Computed values

formula	symmetry	system	functional	result	lab value
(11-20)-oriented AlCu surface	P-6m2	d<sub>slab</sub> = 5.5 Å	DFT-PBEsol	work function 4.14 eV	-
Ge<sub>2</sub>Sc<sub>2</sub>Se<sub>5</sub>	P-3m1	two-dimensional crystal, layer count 1	DFT-HSE06	computed smallest direct gap 1.391 eV	-
Sn2GeSeTe2	P21/m	-	DFT-PBE	shortest distance between two atoms 2.704 Å	-
BaPbTiSnO<sub>6</sub>	Imm2	-	DFT-PBE	energy of formation -2.24 eV/atom	-
GaAl3Sb4	R3m	(11-20) surface, 10.9 Å film	DFT-PBEsol	surface energy 0.61 J/m2	-
(0 1 0)-oriented alpha-PbF<sub>2</sub> surface	Pnma	d<sub>slab</sub> = 5.8 Å	HSE06@PBE	computed smallest direct gap 5.728 eV	bulk PbF2 (cubic, Fm-3m): band gap = 5.0 eV
In<sub>3</sub>Sb<sub>3</sub>SeTe<sub>4</sub>S<sub>4</sub>	Cm	-	MACE-MPA-0+D3(BJ) (machine-learned potential)	shear modulus (Hill average) 11.56 GPa; Young's modulus (Hill average) 30.92 GPa; highest zone-centre vibration of the computed cell 246.5 cm⁻¹; energy of mixing from In3Sb3SeTe8 and In3Sb3SeS8 in the Cm structure 21.69 meV/atom; Poisson's ratio (Hill average) 0.337; longitudinal speed of sound in a polycrystal 2.838 km/s	-
(1 0 0)-oriented Ga<sub>3</sub>PAs<sub>2</sub> surface	Imm2	d<sub>slab</sub> = 6.0 Å	PBE0@PBE	electron affinity 4.18 eV	-